## C₂O₄Ti₉ in P-3c1, no. 165
r²SCAN results
density: 5.06 g/cm³
energy above competing phases: 66 meV/atom
cohesive energy: 6.39 eV/atom
states at Fermi level: 0.45 per eV per atom

## O₅Sr₃V in P1, no. 1
r2SCAN+U results
density: 5.10 g/cm³
energy above competing phases: 11 meV/atom

## Ba2CuSe3 in P21/c, no spin
r²SCAN results
density: 5.34 g/cm³
cohesive energy: 4.19 eV/atom

## In₂MoO₅ in Cc, no. 9
r2SCAN+U results
density: 6.71 g/cm³
energy above competing phases: 69 meV/atom

## MnCo2Ga4 in R-3m
r²SCAN results
density: 8.05 g/cm³
energy above competing phases: -7 meV/atom
cohesive energy: 3.66 eV/atom
states at Fermi level: 0.35 per eV per atom

## Nb3N2 in P6322
r²SCAN results
density: 8.20 g/cm³
energy above competing phases: 57 meV/atom
cohesive energy: 6.88 eV/atom
states at Fermi level: 0.46 per eV per atom

## F₆NbY in P-1, no. 2
r2SCAN+rVV10 results
density: 4.57 g/cm³
energy above competing phases: 58 meV/atom
cohesive energy: 5.84 eV/atom

## N₃Zn₅ in P-3m1, no. 164
r²SCAN results
density: 5.80 g/cm³
energy above competing phases: 25 meV/atom
cohesive energy: 2.72 eV/atom
states at Fermi level: 0.05 per eV per atom